First-principles data

At the r2SCAN level, neutral interstitial hydrogen in tetragonal BaMn₂Sb₂ (space group I4/mmm) (25-atom cell, from the pure elements) shows a formation energy of 0.7 eV. According to LDA, SnSiGe2O8 (space group P-1) (remark: doubtful: it includes the strain energy of another functional's geometry) has an energy of mixing from SnGeO4 and SiGeO4 in the P21/c structure of 37.84 meV/atom. At the PET-OMat-S (machine-learned potential) level, Ba2YTaO6 (space group Fm-3m) shows a volume of 16 Å³/atom. According to SevenNet-l3i5 (machine-learned potential), RuCuAl4 (space group R-3m) (remark: without LO-TO splitting) has a highest zone-center phonon frequency of 269 cm-1. According to PBEsol, La substituting for K (19-fold site) in K2Ag8Te3Se3 (space group Pmm2) (1 in 4) has a density of states within about 0.4 eV of the Fermi level of 0.223 states/eV per atom. At the PET-MAD-S 1.6+D3(BJ) (machine-learned potential) level, a sheet of Bi2OS2 (space group P4/nmm) (2 layers) shows a cleavage energy of 0.6 J/m2. At the LDA level, a neutral manganese antisite on the molybdenum site in monoclinic manganese(II) molybdate (MnMoO₄) (space group P2/c) (24-atom cell) (remark: not the ground state) shows a net spin moment of the cell of 11.02 μB and a largest spin moment on one atom of 2.101 μB. At the HSE03 level, orthorhombic aluminum orthoniobate (AlNbO₄) (space group Cmmm) shows a theoretical widest gap near the Fermi level of 2.666 eV and a theoretical gap between filled and empty levels of 2.666 eV.